First-principles data

| compound | system | functional | remark | result |
|---|---|---|---|---|
| bare Ru(0001) versus amorphous SiO2 with 4.1 OH per nm² | initial uptake of (1,3-cyclohexadiene)(p-cymene)ruthenium after the inhibitor aniline (100 Pa; a full layer wherever it stays), precursor at 10 Pa | transition-state theory on rev-vdW-DF2//r2SCAN+rVV10 (no better than guessing on published processes) | this method missed its lab check on sticking probabilities; first steps on ideal surfaces, not a film's selectivity; one patch of a glass that a learned potential made; the limits are for a further step that takes 1 s or no time; the slab has a lower form; this approach missed its lab check on selectivity; uptake on Ru(0001) may be too high; uptake on SiO2 may be too low | lower limit of log10 r_uptake(Ru(0001)) − log10 r_uptake(SiO₂) at 150 °C -0.8; lower limit of log10 r_uptake(Ru(0001)) − log10 r_uptake(SiO₂) at 250 °C -0.6; lower limit of log10 r_uptake(Ru(0001)) − log10 r_uptake(SiO₂) at 350 °C -0.4; upper limit of log10(R_Ru(0001)/R_SiO₂) for uptake at 150 °C 5.9; upper limit of log10(R_Ru(0001)/R_SiO₂) for uptake at 250 °C 7.4; upper limit of log10(R_Ru(0001)/R_SiO₂) for uptake at 350 °C 7.6 |
| zinc-blende InAs | Zn at the In position (ZnIn), defect charge -1, carrier-phonon scattering not included | HSE06 (partly with r2SCAN force constants) + T-matrix and Boltzmann transport | the same calculation in r2SCAN missed its lab check on dopants that give free carriers; the defect's scattering is probably a little low; the change in the bonds probably reaches beyond the atoms calculated | phononic thermal conductivity at room temperature with 1 × 10¹⁷ defects per cubic centimeter 27.3 W m-1 K-1; κ_ph (T = 300 K, n_def = 1 × 10¹⁸ cm⁻³) 27.2 W m-1 K-1; lattice thermal conductivity κ_l (300 K, 1e19 defects/cm³) 26.7 W m-1 K-1; lattice heat conductivity for 1 × 10²⁰ defects per cubic centimetre at room temperature 23.4 W m-1 K-1; lattice part of the thermal conductivity at room temperature with 1 × 10²¹ defects per cm³ 14.0 W m-1 K-1 |
| H-terminated Si(110) | reaction SnH4(g) + H* → SnH3* + H2(g) (exchange with a surface group; the molecule's Sn atom gives one of its own H atoms to the leaving group, and takes the surface's) at a surface Si atom, A = 1.25 nm² per surface cell | transition-state theory on HSE06-D3(BJ)//r2SCAN+rVV10 | not checked against measurements | log10 of the rate in s⁻¹ per unoccupied site for gas-phase reactant at 1 Torr crossing the barrier at 400 °C -9.4; log10 of the rate in s⁻¹ per unoccupied site for gas-phase reactant at 1 Torr crossing the barrier at 600 °C -6.1; log10 of the rate in s⁻¹ per unoccupied site for gas-phase reactant at 1 Torr crossing the barrier at 800 °C -4.0; log10 of the rate in s⁻¹ per unoccupied site for gas-phase reactant at 1 Torr crossing the barrier at 1000 °C -2.6; log k (base 10, s⁻¹) referenced to the adsorbed state, T = 400 °C -1.8; log k (base 10, s⁻¹) referenced to the adsorbed state, T = 600 °C 1.7 |
| gaseous HfCpH | name: (cyclopentadienyl)hydridohafnium | CCSD(T)//ωB97X-D3(BJ) | not checked against measurements; a ground state's spin is unsure; a structure keeps a stray imaginary mode | VIE 6.56 eV; first adiabatic ionization energy 6.24 eV; vertical electron affinity (VEA) 0.47 eV; adiabatic EA 0.51 eV |
| restructured clean β-Si₃N₄(0001) after N-to-F exchange of 0.7 N nm⁻² at 3 F per N removed | surface area of 1.50 nm² per cell | rev-vdW-DF2//r2SCAN+rVV10 | a rebuilt layer, which a real surface needn't reach | surface-modification-induced change in vacuum level relative to the electrostatic potential at the slab center 0.26 eV |
| amorphous HfO₂ with a surface OH density of 6.7 nm⁻² | N atom (in C8H25N4Sn; bonded to 2 C and Sn) of reacted Sn(NMe2)4 (turned into C8H25N4Sn (with H from the slab, on Hf and O)), areal coverage of 0.84 per square nanometer | r2SCAN on r2SCAN+rVV10 geometries | one small patch, and a learned potential made the glass; other products may be lower | ground-state QTAIM charge of N -1.32 e; Bader atomic charge q(N) in the core-hole final state, hole charge counted -1.20 e; gain in QTAIM electron population of the adsorbate due to the core hole (exaggerates the charge transfer) 0.15 |
| standard-density a-SiO₂ network prepared by the bond-switch technique | one NH3 molecule, at rest in the lowest-energy site of one cell, centered 2.11 Å from the nearest atom of the pristine glass, shortest contact N–Si 1.90 Å | r2SCAN+rVV10 | the glass is a bond-switching model | net AIM charge on the molecule 0.06 e; bond length (maximum over the molecule's bonds) 1.024 Å; max. glass-atom displacement 0.38 Å; glass strain energy 1.76 eV |
| an isolated pair of neutral Mo and In atoms | lowest electronic state found, head-on collision, by centre-of-mass energy | scalar-relativistic r2SCAN | not checked against measurements | turning-point distance for a collision energy of 1000 eV 0.700 Å; turning-point distance for a collision energy of 3000 eV 0.498 Å |
| amorphous InGaZnO4 of low density (5.24 g/cm³) | O atom (bonded to 3 Ga at 1.85 to 1.89 Å), defect-free, quenched sample 8 | LAK on r2SCAN geometries | such values missed their lab check; a learned potential made the glass | ¹⁷O QCC (C_Q) 5.34 MHz |
| shorted KNbO₃-based FeCAP (P4mm phase, (001) orientation) with Ir(001) electrodes | 17 cation planes thick, ending in NbO2, fcc Ir strained to fit the film, abrupt single-domain model | LDA on r2SCAN+rVV10 geometries | the same calculation in r2SCAN+rVV10 missed its lab check; sensitive to the k-mesh; carriers spilled into the film in r2SCAN+rVV10, so barriers and fields reflect a pinned band edge, not the interface; includes any change in the interface's bonding | Δφ_Bn on switching P from pointing toward the electrode to pointing away from it 0.64 eV |
| atomic F on the Si-terminated tetragonal MoSi2(112) surface | 1.2 F atoms/nm², most stable site | rev-vdW-DF2 | - | maximum host-atom displacement Δr_max 0.12 Å; elastic strain energy stored in the host lattice 0.05 eV |
| w-Al₀.₇₅Sc₀.₂₅N with 6.25% Si and 2.08% compensating vacancies on the cation sublattice | (0001)-oriented film at -3% biaxial strain, single Al₃₂Sc₁₂Si₃N₄₈ special quasirandom structure | HSE06 on r2SCAN+rVV10 geometries | this method missed its lab check | calculated band gap (counting any defect levels) 3.86 eV |